Crystal; Symmetry; Case; Theory; Remark; Highest optical phonon frequency at Γ [1/cm]
Cu2CrS4; P-42m, #111; -; r2SCAN+rVV10; without LO-TO splitting; 481
La2Rh3Ge; R-3m, #166; -; DFT-HSE06; without LO-TO splitting; 250
Ta4Re; R-3m, #166; -; DFT-PBEsol; without LO-TO splitting; 192
CsVTe3; C2221; on the lattice of CsVSe3; DFT-PBEsol; without LO-TO splitting; 338